crystal	space group	case	observed	functional	calculated band gap [eV]
Hg3STe2	P3m1	+1.5% uniaxial strain along [0001]	-	PBE+D3	0.00
B3 aluminum antimonide	-	+3% biaxial strain in the (001) plane, other dimensions held	unstrained AlSb (F-43m): band gap 1.63 eV (300 K)	PBEsol	0.92
MgZnO2	I-42d	-1% biaxial strain in the (100) plane	Mg0.5Zn0.5O (alloy): band gap 4.5 eV (film, metastable solid solution)	HSE06@PBE	3.79
ZnGeSe2	P4mm	-	-	PBE	0.00
BaSrF2Cl2	Imma	-	-	PBE+D3	5.66
cubic barium titanate	-	-0.75% biaxial strain in the (110) plane	unstrained BaTiO3 (Pm-3m): band gap 3.41 eV (thermal gap from high-temperature equilibrium conductivity (above 600 C), conductivity minimum vs PO2)	PBE	1.69
germanium difluoride	P2_12_12_1	-	-	PBE	4.06
ZrSi4C2Ge3	R3m	-	-	r2SCAN	0.00
Cd5S3Se2	R3m	-1.5% biaxial strain in the (11-20) plane, other dimensions held	-	PBEsol	0.67
Ge3SiO8	C2/m	+2.25% uniaxial strain along [100]	-	HSE06@PBE	4.11
Si5C3Ge2	R3m	at 2.5 GPa	-	WC	0.00
wurtzite beryllium telluride	P6_3mc	-	BeTe (F-43m): band gap 2.8 eV	HSE06	2.88
KCaLuH6	P-6m2	-	-	PBE+D4	1.83
rock-salt LiCl	Fm-3m	at 3 GPa	LiCl (rock salt, Fm-3m) at ambient pressure: band gap 9.4 eV (mostly low-temperature values)	HSE06	8.22
Tl6NbAsSe8	P-43m	-2% biaxial strain in the (001) plane	-	HSE06@PBE	1.27
NbMoSe3S	P3m1	-	-	rev-vdW-DF2	0.00